Calculated properties

ZrSiO4, (001) film, thickness ≈ 13 Å, Se substituted for the outermost O by DFT-PBE → ionization energy 4.6 eV
CaPbMo2O8 [I-4], Cl substituting for O (site 1 of 2), 3.12% Cl by DFT-r2SCAN → lattice constant a 5.387 Å, lattice constant c 11.86 Å, mean distance from the doped site to its nearest neighbour 2.389 Å, change in volume per atom 2.465 %
orthorhombic Al3GaAs2Sb2 [Pmm2, no. 25] by PBE+D3(BJ) → hole mass (harmonic mean over directions) 0.152 m_e
CrSBr [Pmmn], sheet, 1 layer by HSE03 → ionization energy 6.9 eV
cuprite (Cu2O), (111) facet, 9.8 Å thick by DFT-PBE → electron affinity 4.3 eV; vs experiment: Cu2O (Pn-3m): electron affinity = 3.1 eV (approximate value)
SrPbHf2Si6O18 [P312] by DFT-r2SCAN → mean electron mass 1.57 m_e
trigonal ScGe2SbS5 [P3m1, no. 156] by rev-vdW-DF2 → mean electron mass 0.78 m_e
monoclinic ordered Sc0.8Al0.2N(110) slab [C2/m, no. 12], 8.8 Å thick by WC → electron affinity 2.6 eV